Calculated properties

At the ωB97M-V/SMD//B3LYP-D4 level, the third TS in the Ga-O bond-breaking reaction between HF2⁻(aq) and the Ga2O3 model cluster GaCl2(H2O)-OGa(OH)2(H2O) (3 further explicit waters, etchant at 1 mol/L, a path on which the metal first binds the new group; at this point: Ga-O breaks) shows a Ga–O(leaving group) Wiberg bond index of 0.12, an IAO atomic charge at the Ga centre of 1.07 e and an IAO charge on the leaving O of -0.84 e. At the LAK on r2SCAN geometries level, an O atom (bonded to 4 Zn at 1.92 to 2.04 Å) in amorphous oxide of Ga and Zn in the atomic ratio 1:5 (defect-free quenched configuration #5) (remark: such values missed their lab check; a learned potential made the glass) shows a nuclear quadrupole coupling constant C_Q of ¹⁷O of 2.87 MHz. At the r2SCAN meta-GGA level, substitutional Co on the Ge site at a perfect screw dislocation in Ge (germanium) (space group Fd-3m, no. 227) (Burgers vector 1/2⟨110⟩, line along ⟨110⟩, core structure: glide set, reconstructed with a double period, one defect per 16.1 Å of line) (remark: this method missed its lab check in Si) shows a segregation energy to the dislocation for charge state 0, sign chosen so that positive means attraction of 0.71 eV and a segregation energy to the dislocation for charge state -1, sign chosen so that positive means attraction of 0.70 eV. According to r2SCAN meta-GGA, the H–Ta complex (H_i–Ta_Hf) in HfZrO4 (HZO) (space group Pc, no. 7) (defect with net charge -2 in the polar orthorhombic polymorph, (001) planes occupied alternately by hafnium and zirconium) has an average net Bader charge of 3 oxygen atoms at a distance of 3.0 Å from the defect centre of -1.33 e, a net Bader charge of one oxygen atom located 3.1 Å from the centre of the defect of -1.34 e, a net Bader charge of one oxygen atom located 3.2 Å from the centre of the defect of -1.34 e, a net Bader charge of one oxygen atom located 3.5 Å from the centre of the defect of -1.34 e, a net Bader charge of one oxygen atom located 3.7 Å from the centre of the defect of -1.28 e and a net Bader charge of one zirconium atom located 3.8 Å from the centre of the defect of 2.65 e. At the r2SCAN meta-GGA level, an O atom (bonded to 3 Ga and 1 Zn; 3.61 Å from the defect) at an O vacancy with one H 2.9 Å away (charge -1; as H on metal; the missing O was bonded to 1 In and 2 Ga; the metals nearest to the vacant site are Ga at 1.4 Å, Ga at 1.6 Å, In at 2.2 Å, Ga at 2.8 Å and Ga at 3.5 Å) in amorphous In-Ga-Zn oxide (In:Ga:Zn = 2:3:1) (remark: not checked against measurements; a learned potential made the glass; metals trap two of the electrons, and in HSE06 such forms are almost never as stable as charge +1; without the cell's charged background, about 0.2 eV higher per unit of positive charge; with the core hole its sign may differ) shows an initial-state O 1s core-level binding energy shift relative to the O average in the defect-free film of 0.30 eV and a ΔEB(O 1s, initial state) with respect to the same site in the defect-free cell of -0.09 eV. According to harmonic transition-state theory on RPBE//rev-vdW-DF2, the decomposition of Al(CH3)2Cl* to Al(CH3)Cl* + CH3* on the (110) face of IrAl terminated by both aluminum and iridium and carrying 3.9 Al adatoms per square nanometer (cell cross-section 1.02 nm^2) (remark: the saddle is mainly another motion than the bond's breaking; may be too fast, as any rise to the separated fragments isn't counted; further bonds break past the saddle) has a log₁₀ of the surface reaction probability per collision from the gas phase at 300 °C of -0.1. According to r2SCAN meta-GGA, the H–Y complex (H_i–Y_Al) in AlN (aluminum nitride) (charge +1, Cs symmetry, local vibrational mode: the 4th highest of 4, mostly of atoms other than the defect's H, in a phonon gap) has a modal KE fraction (N neighbour, 1.02 Å from defect H) of 0.47, a fraction of the mode's kinetic energy on a nearby Y atom of 0.03, a mode kinetic energy fraction on the defect H of 0.03 and a fraction of the mode's kinetic energy on a nearby N atom of 0.03. According to binary-encounter-Bethe (BEB) theory on G0W0 levels//ωB97X-D3(BJ), gaseous H3PO4 (name: phosphoric acid) (remark: not checked against measurements) has a k_ion (Maxwellian electrons, kBT = 2 eV) of 8.2e-17 m³/s, a k_ion (Maxwellian electrons, kBT = 3 eV) of 9.4e-16 m³/s, a k_ion (Maxwellian electrons, kBT = 5 eV) of 8e-15 m³/s and a k_ion (Maxwellian electrons, kBT = 10 eV) of 5.2e-14 m³/s.